monoclinic Sc3Se2S2 (C2/m, #12) by a calculation of the electrons' pair interaction (RPA screening on LDA's bands, with Morel-Anderson retardation) => Coulomb pseudopotential μ* for a phonon energy of 25 meV 0.10
Hf2NiAl3 (R-3m) by a calculation of the electrons' pair interaction (RPA screening on LDA's bands, with Morel-Anderson retardation) => Coulomb pseudopotential μ* for a phonon energy of 25 meV 0.11
orthorhombic ZrCuSn (Pnma, #62) by a calculation of the electrons' pair interaction (RPA screening on LDA's bands, with Morel-Anderson retardation) => Coulomb pseudopotential μ* for a phonon energy of 25 meV 0.09